DFT results

Crystal	Space group	Functional	ΔH_f [eV per atom]
ScHf5S8 (scandium hafnium sulfide)	Cm, No. 8	r²SCAN	-1.77
PaF5	Cmc21	r²SCAN	-3.98